Computed values

r2SCAN+rVV10 run on monoclinic Sr₃Ce₂PuAs₆ [C2/m] finished: me* (DOS) = 12 m₀, CB effective density of states at 300 K = 1e+21 cm⁻³, ΔE to next CB (same spin) = 0.06 eV, mh = 1.4 m₀, effective hole mass for density of states calculations = 1.4 m₀, valence-band effective DOS at 300 K = 4.2e+19 cm⁻³
DFT-r2SCAN run on pseudobrookite-type Ga₂TiO₅ finished: me* (DOS) = 1.7 m₀, CB effective density of states at 300 K = 5.6e+19 cm⁻³, energy separation to the next conduction band = 0.22 eV, mh = 1.5 m₀, effective hole mass for density of states calculations = 4.0 m₀, valence-band effective DOS at 300 K = 2e+20 cm⁻³
r2SCAN+U run on monoclinic Li₂Mn₃AlO₈ [C2/m] finished: me* (DOS) = 2.0 m₀, CB effective density of states at 300 K = 7.2e+19 cm⁻³, ΔE to next CB (same spin) = 0.09 eV, mh = 2.5 m₀, effective hole mass for density of states calculations = 4.1 m₀, valence-band effective DOS at 300 K = 2.1e+20 cm⁻³
r2SCAN+rVV10 run on trigonal TiP₂O₆F₂ [P3̄] finished: me* (DOS) = 8.7 m₀, CB effective density of states at 300 K = 6.4e+20 cm⁻³, energy separation to the next conduction band = 0.05 eV, mh = 6.2 m₀, effective hole mass for density of states calculations = 20 m₀, valence-band effective DOS at 300 K = 2.3e+21 cm⁻³
r2SCAN+rVV10 run on monoclinic CsAg₂Sc₃Se₆ [C2/m] finished: me* (DOS) = 1.6 m₀, CB effective density of states at 300 K = 5.3e+19 cm⁻³, energy separation to the next conduction band = 0.35 eV, mh = 0.54 m₀, effective hole mass for density of states calculations = 0.74 m₀, valence-band effective DOS at 300 K = 1.6e+19 cm⁻³
r2SCAN+rVV10 run on RbAgS3 [C2/c] finished: me* (DOS) = 0.51 m₀, CB effective density of states at 300 K = 9.1e+18 cm⁻³, energy separation to the next conduction band = 0.73 eV, mh = 2.0 m₀, effective hole mass for density of states calculations = 4.6 m₀, valence-band effective DOS at 300 K = 2.5e+20 cm⁻³
r2SCAN+rVV10 run on orthorhombic Rb₂PdSb₂ [Cmcm] finished: me* (DOS) = 2.2 m₀, CB effective density of states at 300 K = 8.4e+19 cm⁻³, energy separation to the next conduction band = 0.00 eV, mh = 1.5 m₀, effective hole mass for density of states calculations = 3.3 m₀, valence-band effective DOS at 300 K = 1.5e+20 cm⁻³
r2SCAN+rVV10 run on orthorhombic C₁₂H₁₆F₆O₆ [P2₁2₁2] finished: me* (DOS) = 14 m₀, CB effective density of states at 300 K = 1.3e+21 cm⁻³, energy separation to the next conduction band = 0.00 eV, mh = 27 m₀, effective hole mass for density of states calculations = 16 m₀, valence-band effective DOS at 300 K = 1.6e+21 cm⁻³
DFT-r2SCAN run on RbCuC2 [P42/mmc] finished: me* (DOS) = 0.44 m₀, CB effective density of states at 300 K = 7.3e+18 cm⁻³, energy separation to the next conduction band = 0.08 eV, mh = 1.3 m₀, effective hole mass for density of states calculations = 8.9 m₀, valence-band effective DOS at 300 K = 6.7e+20 cm⁻³
DFT-r2SCAN run on monoclinic Li₂V(AsO₄)(CO₃) [P2₁/m] finished: me* (DOS) = 15 m₀, CB effective density of states at 300 K = 1.4e+21 cm⁻³, ΔE to next CB (same spin) = 0.00 eV, mh = 5.8 m₀, effective hole mass for density of states calculations = 8.8 m₀, valence-band effective DOS at 300 K = 6.5e+20 cm⁻³
r2SCAN+rVV10 run on monoclinic Tl₂Y₂ZrSe₆ [C2/m] finished: me* (DOS) = 1.3 m₀, CB effective density of states at 300 K = 3.5e+19 cm⁻³, energy separation to the next conduction band = 0.18 eV, mh = 0.42 m₀, effective hole mass for density of states calculations = 0.49 m₀, valence-band effective DOS at 300 K = 8.7e+18 cm⁻³
DFT-r2SCAN run on tetragonal LiCeOS [P4/nmm] finished: me* (DOS) = 3.8 m₀, CB effective density of states at 300 K = 1.9e+20 cm⁻³, ΔE to next CB (same spin) = 0.00 eV, mh = 47 m₀, effective hole mass for density of states calculations = 18 m₀, valence-band effective DOS at 300 K = 1.9e+21 cm⁻³
r2SCAN+rVV10 run on monoclinic Ag₃ReBr₇ [Cm] finished: me* (DOS) = 3.1 m₀, CB effective density of states at 300 K = 1.4e+20 cm⁻³, ΔE to next CB (same spin) = 0.05 eV, mh = 3.6 m₀, effective hole mass for density of states calculations = 5.0 m₀, valence-band effective DOS at 300 K = 2.8e+20 cm⁻³
r2SCAN+U run on trigonal Fr₃CaMn₂F₉ [P3̄m1] finished: me* (DOS) = 0.40 m₀, CB effective density of states at 300 K = 6.5e+18 cm⁻³, ΔE to next CB (same spin) = 0.85 eV, effective hole mass for density of states calculations = 41 m₀, valence-band effective DOS at 300 K = 6.5e+21 cm⁻³, separation of the two highest valence bands in the VBM spin channel = 0.00 eV
r2SCAN+rVV10 run on monoclinic Rb₂ZrBr₄F₂ [C2/m] finished: me* (DOS) = 4.0 m₀, CB effective density of states at 300 K = 2e+20 cm⁻³, energy separation to the next conduction band = 0.93 eV, mh = 1.4 m₀, effective hole mass for density of states calculations = 1.9 m₀, valence-band effective DOS at 300 K = 6.6e+19 cm⁻³
r2SCAN+rVV10 run on Ba2MgAs2 [Ibam] finished: me* (DOS) = 0.44 m₀, CB effective density of states at 300 K = 7.4e+18 cm⁻³, energy separation to the next conduction band = 0.13 eV, mh = 0.45 m₀, effective hole mass for density of states calculations = 0.48 m₀, valence-band effective DOS at 300 K = 8.4e+18 cm⁻³